DFT results

Compound	Symmetry	System	Theory	Remark	¹⁷O A_iso [MHz]	¹⁷O dipolar hyperfine coupling T (A∥ = a_iso + 2T) [MHz]	¹⁷O quadrupolar coupling constant C_Q [MHz]	Local spin population from Voronoi analysis [electrons]
m-HfO₂	-	Sr_Hf-S_O, charge -1, spin 1/2, on the O site with 3 Hf at a mean 2.08 Å, about C1 symmetry, nucleus: O with 4 Hf at 2.14 to 2.29 Å, 2.91 Å from the atom with the most spin	DD-PBE0 on HSE06 geometries	this charge is never the stable one	-6.18	-2.16	-1.02	0.013
alpha-Al₂O₃	R3̄c	Mg_Al-Mg_Al, charge 0, spin 1, about Ci symmetry, nucleus: O with 2 Al at 1.84 to 1.96 Å and 2 Mg at 2.01 to 2.25 Å, with the most spin, mean of 2 alike	PBEsol on HSE06 geometries	-	-9.59	-38.0	-8.04	0.499